Calculated properties

crystal, symmetry, system, theory, remark, CBM effective mass [mₑ], experiment
Cu2O, Pn-3m, -, DFT (PBEsol), -, 0.94, "electron mass 0.99 m_e (cuprite, polaron mass, uncorrected)"
SrCaZr2O6, P4/mmm, -, PBE+U, -, 0.50, -
rutile TiO2, P42/mnm, +5.4% shear strain between [110] and [001], GFN1-xTB (tight binding), -, 1.13, "unstrained TiO2 (anatase, I41/amd): electron mass 1 m_e (smallest effective mass, slightly oxygen-deficient)"
Cd5HgS2Se4, P3m1, -, DFT (PBE), doubtful: the gap is so narrow that the bands may be inverted, 0.04, -